Within PBEsol's bands and phonons, by Fröhlich's formula, MgBe2As2 (No. 164) is found to have a Fröhlich coupling α of the more strongly coupled carrier of 0.5.